DFT results

Within DFT (PBEsol), the strontium lead zirconium oxide SrPbZr2O6 [Pmm2] is found to have a computed bandgap of 3.36 eV.

Mn2NiZn [P4/mmm] was studied in DFT (PBE), where its magnetic moment equals 1.81 Bohr magnetons per atom.

NaPtInPb [F-43m] was studied in DFT (PBEsol), where its atomic volume equals 20.3 Å^3/atom.

intermetallic CoCu [P-6m2] (-0.8% biaxial strain in the (11-20) plane) was studied in MEAM (force field), where its atomic volume equals 11.5 Å^3/atom.